Cd₄S₃Se (Cm, no. 8) was studied in DFT-PBEsol, where its heat of formation equals -0.62 eV atom⁻¹.

rubidium beryllium bromide (RbBeBr₃) (Cmc2₁, no. 36) was studied in r2SCAN-L, where its heat of formation equals -1.57 eV atom⁻¹.